Mg$_{2}$LaZn$_{2}$ (I4/mmm, #139), (100) facet, 6.5 Å film by HSE12 (remark: doubtful: it includes the strain energy of another functional's geometry) => surface energy per unit area 0.97 J m⁻²
Zr$_{5}$Te$_{4}$ (I4/m, #87), (001) facet, 3.8 Å film by DFT-r2SCAN => surface energy per unit area 1.08 J m⁻²
In5N2P3 (Cm), (010) surface, 7.8 Å film by r2SCAN+D4 (remark: doubtful: it includes the strain energy of another functional's geometry) => surface energy per unit area 0.86 J m⁻²
Ti$_{5}$FeN$_{6}$ (C2/m, #12), (010) facet, 8.9 Å film by DFT-HSE06 (remark: not the ground state; doubtful: it includes the strain energy of another functional's geometry) => surface energy per unit area 2.95 J m⁻²
Y$_{2}$RhSn (P2$_{1}$/m, #11), (100) facet, 11.6 Å film by DFT-PBEsol => surface energy per unit area 1.10 J m⁻²
TiNbMo5 (Fmm2), (010) surface, 11.2 Å film by optPBE-vdW (remark: doubtful: it includes the strain energy of another functional's geometry) => surface energy per unit area 2.59 J m⁻²
BaPdGe$_{2}$ (R-3m, #166), (11-20) facet, 6.4 Å film by DFT-PBEsol => surface energy per unit area 0.81 J m⁻²
HgGa$_{4}$Sb$_{4}$Te (R3m, #160), (11-20) facet, 6.5 Å film by r2SCAN+SOC (remark: doubtful: it includes the strain energy of another functional's geometry) => surface energy per unit area 0.47 J m⁻²
Fe$_{3}$Co$_{4}$ (I4/mmm, #139), (101) facet, 8.3 Å film by EAM (force field) => surface energy per unit area 2.06 J m⁻²
WCrB$_{2}$ (I4$_{1}$md, #109), (100) facet, 4.5 Å film by SevenNet-l3i5 (machine-learned potential) => surface energy per unit area 3.47 J m⁻²
Y$_{3}$Ag$_{3}$Si$_{2}$Ge (P-62m, #189), (10-10) facet, 12.1 Å film by DFT-r2SCAN => surface energy per unit area 1.56 J m⁻²
Mg$_{3}$S$_{2}$Se (Cc, #9), (010) facet, 6.1 Å film by DFT (LDA) (remark: doubtful: it includes the strain energy of another functional's geometry) => surface energy per unit area 0.66 J m⁻²